Within r²SCAN, MgPt (201) (P4/mmm, #123) is found to have a workfunction of 3.97 eV.

Sr5GaO2 (010) (Cmmm, #65) was studied in r²SCAN, where its workfunction equals 2.20 eV.

Tm3Rh4Ge13 (211) (Pm-3n, #223) was studied in r²SCAN, where its workfunction equals 4.36 eV.

Mn3Co2Te (010) (Cmcm, #63) was studied in r²SCAN, where its workfunction equals 3.63 eV.

Within r²SCAN, chalcopyrite CuFeS2 (100) is found to have a workfunction of 6.02 eV.

Within r²SCAN, ReTc3O (0001) (P-3m1, #164) is found to have a workfunction of 7.28 eV.

Within r²SCAN, Zr5Pt2In4 (310) (Pbam, #55) is found to have a workfunction of 4.13 eV.

ScRhB2 (100) (Pnma, #62) was studied in r²SCAN, where its workfunction equals 2.93 eV.

Sm2BiSb (10-14) (R-3m, #166) was studied in r²SCAN, where its workfunction equals 4.00 eV.

Within r²SCAN, HfCoCuSn (110) (F-43m, #216) is found to have a workfunction of 4.49 eV.

Co3Ir (0001) (P63/mmc, #194) was studied in r²SCAN, where its workfunction equals 5.06 eV.

Within r²SCAN, the (110) surface of TiAl2 (Immm) is found to have a workfunction of 3.81 eV.